{"formula": "amorphous WO3 with 4.1 OH per nm² (a model of tungsten's native oxide), carrying the product of O-H* + Mo(NMe2)4 → O-Mo(NMe2)3* + HNMe2", "case": "reaction Mo(NMe2)3* + H2 → MoH(NMe2)2* + HNMe2, lateral cell area 1.46 nm², under 10 Pa of gas", "xc": "transition-state theory on rev-vdW-DF2//r²SCAN+rVV10", "remark": "not checked against measurements; one patch of a glass that a learned potential made; the precursor's own reaction is doubtful", "log10 of net reaction events per site per second at 150 °C, disregarding competing reactions": -8.6, "log10 of net reaction events per site per second at 250 °C, disregarding competing reactions": -6.5, "log10 of net reaction events per site per second at 350 °C, disregarding competing reactions": -5.1, "log10 of net reaction events per site per second at 450 °C, disregarding competing reactions": -4.1}
{"formula": "(110) face of tungsten with a half monolayer of atomic oxygen adsorbed in threefold hollow positions (2×1 periodicity)", "case": "reaction MoOCl4 → MoOCl3* + Cl*, lateral cell area 1.13 nm², under 10 Pa of gas", "xc": "transition-state theory on optB88-vdW//r²SCAN+rVV10", "remark": "r2SCAN+rVV10 missed its lab check on sticking probabilities; a structure isn't fully relaxed; includes a rearrangement of the surface; with estimated vibrations", "log10 of net reaction events per site per second at 150 °C, disregarding competing reactions": 4.2, "log10 of net reaction events per site per second at 250 °C, disregarding competing reactions": 4.2, "log10 of net reaction events per site per second at 350 °C, disregarding competing reactions": 4.1, "log10 of net reaction events per site per second at 450 °C, disregarding competing reactions": 4.1}